When MgVFe4 (F-43m) is calculated with r²SCAN (remark: doubtful), the ΔE_f is 0.03 eV per atom.
When rhombohedral CaCd2ZnTe4 (R3m) is calculated with GGA-PBEsol, the ΔE_f is -0.59 eV per atom.
We ran r²SCAN on rhombohedral Sc2NiZn3 (R-3m) and found that its ΔE_f is -0.42 eV per atom.
We ran DFT-LDA on ScAsS3Se (P1) and found that its ΔE_f is -0.73 eV per atom.
When PtZr2S3Te3 (Cm) is calculated with r²SCAN+D3(BJ), the ΔE_f is -1.06 eV per atom.
When Cs3AgAuCl2Br3 (I4mm) is calculated with GGA-PBEsol, the ΔE_f is -1.24 eV per atom.
We ran DFT-LDA on MgZn2Be3As3H3 (R3) (remark: doubtful: it includes the strain energy of another functional's geometry) and found that its ΔE_f is -0.01 eV per atom.
We ran GGA-PBEsol on BeZn3Se4 (R3m) and found that its ΔE_f is -0.67 eV per atom.
When monoclinic Pt2GeSi (Cm) is calculated with mBEEF, the ΔE_f is -0.53 eV per atom.
When monoclinic Cu2Tl2STe3 (C2) is calculated with HSE, the ΔE_f is -0.24 eV per atom.
We ran GGA-PBEsol on trigonal BaLaNi2Sb2 (P-3m1) and found that its ΔE_f is -0.77 eV per atom.
We ran r²SCAN+rVV10+SOC on monoclinic PbSnSeTe (P21/m) and found that its ΔE_f is -0.41 eV per atom.